r²SCAN+rVV10 run on bare MgO(100), surface Mg atom (bonded to 4 O, and to 2 F of the adsorbate; level with the adsorbate-free surface's top heavy atom) beside the adsorbed product of the step WF6 → WF5* + F*, coverage 0.71 per nm² (remark: the product may have lower forms) finished: shortest bond length Mg-O = 2.00 Å, longest bond length Mg-O = 2.16 Å, shortest bond length Mg-F (to the adsorbate) = 1.91 Å, longest bond length Mg-F (to the adsorbate) = 2.32 Å